First-principles data

[GGA-PBE] InScN2 in Fd-3m: hole conductivity effective mass (directional harmonic mean) = 0.643 m_0, Hill shear modulus = 99.90 GPa, Young's modulus E in the Hill approximation = 252.7 GPa, highest zone-center phonon frequency of the computed cell = 568.1 1/cm, ΔE vs. R-3m order = 2.914 meV/atom, Poisson's ratio from the Hill-averaged bulk and shear moduli = 0.265
[r2SCAN meta-GGA] ScPb2NbO6 in Pmm2, +0.5% uniaxial strain along [010]: volume per atom = 13.9 Å³/atom